Computed values

| compound | space group | functional | result | lab value |
|---|---|---|---|---|
| cubic Be2C (beryllium carbide) | Fm-3m | r²SCANh | bulk modulus 210 GPa | - |
| monoclinic Mo2S3 (dimolybdenum trisulfide) | P2_1/m | HSE06+D3 | formation energy from the elements -0.83 eV atom⁻¹ | formation enthalpy -407.1 kJ/mol |